First-principles data

According to HSE, cubic LuRuZn4 (F-43m) has a VRH shear modulus G of 71.48 GPa, an isotropic Young's modulus in the Voigt–Reuss–Hill (VRH) scheme of 178.9 GPa, a stiffness matrix element C11 of 212.1 GPa, a stiffness matrix element C12 of 73.87 GPa, a stiffness matrix element C44 of 73.10 GPa and a polycrystalline Poisson's ratio ν (Hill average) of 0.251.

According to SevenNet-0 (machine-learned potential), monoclinic Ni3AuIn5Sn3 (Cm) has a VRH shear modulus G of 17.30 GPa, an isotropic Young's modulus in the Voigt–Reuss–Hill (VRH) scheme of 48.21 GPa, a polycrystalline Poisson's ratio ν (Hill average) of 0.393, a longitudinal sound speed in the polycrystalline material of 3.411 km/s, a transverse wave speed cT in a polycrystalline solid of 1.431 km/s and a θD from the mean sound velocity of 173.7 K.

According to MACE-MPA-0 (machine-learned potential), orthorhombic Cd2PtO4 (Cmmm) (on the lattice of Ca2PtO4) has a VRH shear modulus G of 37.55 GPa, an isotropic Young's modulus in the Voigt–Reuss–Hill (VRH) scheme of 100.3 GPa, a polycrystalline Poisson's ratio ν (Hill average) of 0.336, a longitudinal sound speed in the polycrystalline material of 4.397 km/s, a transverse wave speed cT in a polycrystalline solid of 2.185 km/s and a θD from the mean sound velocity of 298.7 K.

At the PET-OMat-S (machine-learned potential) level, trigonal Ga2Al4Sb5P (P3m1) shows a VRH shear modulus G of 28.66 GPa, an isotropic Young's modulus in the Voigt–Reuss–Hill (VRH) scheme of 72.15 GPa, a stiffness matrix element C11 of 90.37 GPa, a stiffness matrix element C12 of 32.98 GPa, a stiffness matrix element C13 of 24.14 GPa and a stiffness matrix element C33 of 105.8 GPa.

According to PET-OMat-S (machine-learned potential), tetragonal Co5Al4 (I4/mmm) has a VRH shear modulus G of 61.65 GPa, an isotropic Young's modulus in the Voigt–Reuss–Hill (VRH) scheme of 162.0 GPa, a stiffness matrix element C11 of 239.3 GPa, a stiffness matrix element C12 of 77.59 GPa, a stiffness matrix element C13 of 112.4 GPa and a stiffness matrix element C33 of 223.8 GPa.

According to MACE-MPA-0 (machine-learned potential), rhombohedral In6AlSb3As4 (R3m) has a VRH shear modulus G of 20.04 GPa, an isotropic Young's modulus in the Voigt–Reuss–Hill (VRH) scheme of 53.25 GPa, a stiffness matrix element C11 of 77.49 GPa, a stiffness matrix element C12 of 37.53 GPa, a stiffness matrix element C13 of 41.56 GPa and a stiffness matrix element C33 of 70.13 GPa.

According to SevenNet-0+D3(BJ) (machine-learned potential), rhombohedral Ca2InSbO6 (R3) has a VRH shear modulus G of 59.56 GPa, an isotropic Young's modulus in the Voigt–Reuss–Hill (VRH) scheme of 155.4 GPa, a stiffness matrix element C11 of 252.2 GPa, a stiffness matrix element C12 of 124.7 GPa, a stiffness matrix element C13 of 88.44 GPa and a stiffness matrix element C33 of 148.1 GPa.

At the GGA-PBEsol level, tetragonal Pb2Sn2SSe3 (P4mm) shows a VRH shear modulus G of 30.10 GPa, an isotropic Young's modulus in the Voigt–Reuss–Hill (VRH) scheme of 76.19 GPa, a stiffness matrix element C11 of 94.98 GPa, a stiffness matrix element C12 of 59.89 GPa, a stiffness matrix element C13 of 10.44 GPa and a stiffness matrix element C33 of 135.9 GPa.

According to MACE-MPA-0 (machine-learned potential), trigonal Rh2Al2Si (P-3m1) (on the lattice of Co2Al2Si) has a VRH shear modulus G of 99.13 GPa, an isotropic Young's modulus in the Voigt–Reuss–Hill (VRH) scheme of 271.7 GPa, a stiffness matrix element C11 of 458.7 GPa, a stiffness matrix element C12 of 299.7 GPa, a stiffness matrix element C13 of 272.4 GPa and a stiffness matrix element C33 of 546.6 GPa.

According to PET-OMat-S (machine-learned potential), trigonal In3PAs2 (P-3m1) has a VRH shear modulus G of 17.68 GPa, an isotropic Young's modulus in the Voigt–Reuss–Hill (VRH) scheme of 48.06 GPa, a stiffness matrix element C11 of 76.67 GPa, a stiffness matrix element C12 of 46.96 GPa, a stiffness matrix element C13 of 47.11 GPa and a stiffness matrix element C33 of 76.51 GPa.

At the PET-OMat-S (machine-learned potential) level, orthorhombic TaMo3Ni2Co2 (Fmm2) shows a VRH shear modulus G of 89.98 GPa, an isotropic Young's modulus in the Voigt–Reuss–Hill (VRH) scheme of 238.4 GPa, a polycrystalline Poisson's ratio ν (Hill average) of 0.325, a longitudinal sound speed in the polycrystalline material of 5.620 km/s, a transverse wave speed cT in a polycrystalline solid of 2.862 km/s and a θD from the mean sound velocity of 402.9 K.

At the MACE-MPA-0 (machine-learned potential) level, tetragonal Ta8Ru3Zn (P4/mmm) (on the lattice of Zr8Ru3Zn) shows a VRH shear modulus G of 17.56 GPa, an isotropic Young's modulus in the Voigt–Reuss–Hill (VRH) scheme of 40.09 GPa, a stiffness matrix element C11 of 74.19 GPa, a stiffness matrix element C12 of 27.63 GPa, a stiffness matrix element C13 of 13.30 GPa and a stiffness matrix element C33 of 8.48 GPa.

At the PET-OMat-S (machine-learned potential) level, rhombohedral MgMn6Se5Te2 (R3m) shows a VRH shear modulus G of 13.03 GPa, an isotropic Young's modulus in the Voigt–Reuss–Hill (VRH) scheme of 35.45 GPa, a stiffness matrix element C11 of 62.21 GPa, a stiffness matrix element C12 of 31.29 GPa, a stiffness matrix element C13 of 31.20 GPa and a stiffness matrix element C33 of 69.20 GPa.

According to MACE-MPA-0 (machine-learned potential), Nb2Co2GaBi (I-42d) has a VRH shear modulus G of 72.38 GPa, an isotropic Young's modulus in the Voigt–Reuss–Hill (VRH) scheme of 190.6 GPa, a stiffness matrix element C11 of 272.1 GPa, a stiffness matrix element C12 of 120.0 GPa, a stiffness matrix element C13 of 122.0 GPa and a stiffness matrix element C33 of 288.7 GPa.

According to PET-MAD-S 1.6 (machine-learned potential), monoclinic TaNbIr10 (C2/m) has a VRH shear modulus G of 185.9 GPa, an isotropic Young's modulus in the Voigt–Reuss–Hill (VRH) scheme of 452.7 GPa, a polycrystalline Poisson's ratio ν (Hill average) of 0.217, a longitudinal sound speed in the polycrystalline material of 4.993 km/s, a transverse wave speed cT in a polycrystalline solid of 3.001 km/s and a θD from the mean sound velocity of 403.2 K.

According to rigid-ion Morse (force field), tetragonal Ca2ZrTiO6 (P4/mmm) has a VRH shear modulus G of 101.4 GPa, an isotropic Young's modulus in the Voigt–Reuss–Hill (VRH) scheme of 256.2 GPa, a stiffness matrix element C11 of 372.3 GPa, a stiffness matrix element C12 of 80.07 GPa, a stiffness matrix element C13 of 87.51 GPa and a stiffness matrix element C33 of 370.3 GPa.

At the GGA-PBEsol level, cubic SnHg3S4 (P-43m) shows a VRH shear modulus G of 3.32 GPa, an isotropic Young's modulus in the Voigt–Reuss–Hill (VRH) scheme of 9.75 GPa, a stiffness matrix element C11 of 61.49 GPa, a stiffness matrix element C12 of 49.21 GPa and a stiffness matrix element C44 of 2.14 GPa.

At the PET-OMAD-S (machine-learned potential) level, Ta3NbSi2 (Cmcm) shows a VRH shear modulus G of 83.82 GPa, an isotropic Young's modulus in the Voigt–Reuss–Hill (VRH) scheme of 218.1 GPa, a polycrystalline Poisson's ratio ν (Hill average) of 0.301, a longitudinal sound speed in the polycrystalline material of 4.939 km/s, a transverse wave speed cT in a polycrystalline solid of 2.635 km/s and a θD from the mean sound velocity of 348.8 K.

According to SevenNet-l3i5 (machine-learned potential), rhombohedral RbLi2YCl6 (R-3) (on the lattice of RbLi2BiCl6) has a VRH shear modulus G of 6.23 GPa, an isotropic Young's modulus in the Voigt–Reuss–Hill (VRH) scheme of 15.98 GPa, a stiffness matrix element C11 of 27.46 GPa, a stiffness matrix element C12 of 10.01 GPa, a stiffness matrix element C13 of 5.84 GPa and a stiffness matrix element C33 of 16.24 GPa.

At the MACE-MPA-0 (machine-learned potential) level, Co4PtNiAl2 (Cmmm) shows a VRH shear modulus G of 62.04 GPa, an isotropic Young's modulus in the Voigt–Reuss–Hill (VRH) scheme of 166.2 GPa, a polycrystalline Poisson's ratio ν (Hill average) of 0.340, a longitudinal sound speed in the polycrystalline material of 5.256 km/s, a transverse wave speed cT in a polycrystalline solid of 2.590 km/s and a θD from the mean sound velocity of 376.1 K.

At the MACE-MPA-0 (machine-learned potential) level, rhombohedral Fe2Co4Pd (R3m) shows a VRH shear modulus G of 58.43 GPa, an isotropic Young's modulus in the Voigt–Reuss–Hill (VRH) scheme of 157.3 GPa, a stiffness matrix element C11 of 300.3 GPa, a stiffness matrix element C12 of 131.0 GPa, a stiffness matrix element C13 of 95.48 GPa and a stiffness matrix element C33 of 294.4 GPa.

According to GFN1-xTB (tight binding), trigonal In2AlP2As (P3m1) has a VRH shear modulus G of 22.38 GPa, an isotropic Young's modulus in the Voigt–Reuss–Hill (VRH) scheme of 59.97 GPa, a stiffness matrix element C11 of 96.72 GPa, a stiffness matrix element C12 of 47.64 GPa, a stiffness matrix element C13 of 41.92 GPa and a stiffness matrix element C33 of 105.1 GPa.

According to PET-OMat-S (machine-learned potential), orthorhombic MgRuGa (Cmcm) has a VRH shear modulus G of 50.17 GPa, an isotropic Young's modulus in the Voigt–Reuss–Hill (VRH) scheme of 121.1 GPa, a polycrystalline Poisson's ratio ν (Hill average) of 0.207, a longitudinal sound speed in the polycrystalline material of 4.517 km/s, a transverse wave speed cT in a polycrystalline solid of 2.745 km/s and a θD from the mean sound velocity of 356.7 K.

According to GGA-PBEsol, tetragonal CuIn2BiSe2 (I-4m2) has a VRH shear modulus G of 14.98 GPa, an isotropic Young's modulus in the Voigt–Reuss–Hill (VRH) scheme of 40.87 GPa, a stiffness matrix element C11 of 78.81 GPa, a stiffness matrix element C12 of 32.65 GPa, a stiffness matrix element C13 of 43.03 GPa and a stiffness matrix element C33 of 58.68 GPa.

According to GGA-PBEsol, Sr2HfO4 (I4/mmm) (at 15 GPa) has a VRH shear modulus G of 88.09 GPa, an isotropic Young's modulus in the Voigt–Reuss–Hill (VRH) scheme of 229.8 GPa, a stiffness matrix element C11 of 406.1 GPa, a stiffness matrix element C12 of 77.39 GPa and a stiffness matrix element C13 of 110.6 GPa.

At the MACE-MPA-0 (machine-learned potential) level, Ba2CoMoO6 (Fm-3m) shows a VRH shear modulus G of 30.39 GPa, an isotropic Young's modulus in the Voigt–Reuss–Hill (VRH) scheme of 83.47 GPa, a stiffness matrix element C11 of 124.0 GPa, a stiffness matrix element C12 of 103.0 GPa, a stiffness matrix element C44 of 59.76 GPa and a polycrystalline Poisson's ratio ν (Hill average) of 0.373.

At the PET-OMat-S (machine-learned potential) level, monoclinic MgCd3Hg2Te6 (C2) shows a VRH shear modulus G of 12.70 GPa, an isotropic Young's modulus in the Voigt–Reuss–Hill (VRH) scheme of 33.85 GPa, a polycrystalline Poisson's ratio ν (Hill average) of 0.333, a longitudinal sound speed in the polycrystalline material of 2.946 km/s, a transverse wave speed cT in a polycrystalline solid of 1.475 km/s and a θD from the mean sound velocity of 148.8 K.

At the WC level, monoclinic hafnium zirconate (Pm) shows a VRH shear modulus G of 76.50 GPa, an isotropic Young's modulus in the Voigt–Reuss–Hill (VRH) scheme of 207.5 GPa, a polycrystalline Poisson's ratio ν (Hill average) of 0.356, a longitudinal sound speed in the polycrystalline material of 6.442 km/s and a transverse wave speed cT in a polycrystalline solid of 3.043 km/s.

According to SevenNet-l3i5 (machine-learned potential), orthorhombic ZrPt6Ag (Cmmm) (Cmmm order) has a VRH shear modulus G of 58.87 GPa, an isotropic Young's modulus in the Voigt–Reuss–Hill (VRH) scheme of 161.8 GPa, a maximum phonon frequency at Γ (simulation cell) of 194.7 1/cm, a total-energy difference E − E(ordered P4/mmm) of -6.064 meV atom⁻¹, a polycrystalline Poisson's ratio ν (Hill average) of 0.375 and a longitudinal sound speed in the polycrystalline material of 4.110 km/s.

At the MACE-MPA-0 (machine-learned potential) level, ZrCo2NiSi5 (P3m1) shows a VRH shear modulus G of 53.16 GPa, an isotropic Young's modulus in the Voigt–Reuss–Hill (VRH) scheme of 143.8 GPa, a stiffness matrix element C11 of 238.5 GPa, a stiffness matrix element C12 of 118.0 GPa, a stiffness matrix element C13 of 130.6 GPa and a stiffness matrix element C33 of 223.9 GPa.

According to GGA-PBEsol, monoclinic Ba2SrPbTe4 (P2/m) (on the lattice of Ba2SrCaTe4) has a VRH shear modulus G of 19.84 GPa, an isotropic Young's modulus in the Voigt–Reuss–Hill (VRH) scheme of 50.77 GPa, a polycrystalline Poisson's ratio ν (Hill average) of 0.280, a longitudinal sound speed in the polycrystalline material of 3.300 km/s and a transverse wave speed cT in a polycrystalline solid of 1.825 km/s.

According to GGA-PBEsol, monoclinic Al5BNP3As2 (Pm) has a VRH shear modulus G of 49.20 GPa, an isotropic Young's modulus in the Voigt–Reuss–Hill (VRH) scheme of 125.4 GPa, a polycrystalline Poisson's ratio ν (Hill average) of 0.275, a longitudinal sound speed in the polycrystalline material of 7.073 km/s, a transverse wave speed cT in a polycrystalline solid of 3.943 km/s and a θD from the mean sound velocity of 502.5 K.